| compound | case | theory | remark | log10 of the uptake-rate selectivity for bare Si over Si2N2O at 400 °C | log10 of the uptake-rate selectivity for bare Si over Si2N2O at 500 °C | log10 of the uptake-rate selectivity for bare Si over Si2N2O at 600 °C |
|---|---|---|---|---|---|---|
| bare Si(100), with buckled dimers (p(2×2)) versus amorphous Si2N2O with 1.7 NH2, 3.4 OH and 3.4 NH per nm² | initial uptake of GeH4 with no inhibitor, precursor at 10 Pa | transition-state theory on optB88-vdW//r2SCAN+rVV10 (no better than guessing on published processes) | r2SCAN+rVV10 missed its lab check on sticking probabilities; first steps on ideal surfaces, not a film's selectivity; one patch of a glass that a learned potential made; the slab has a lower form; this approach missed its lab check on selectivity; uptake on bare Si may be too low | 9.4 | 8.3 | 6.8 |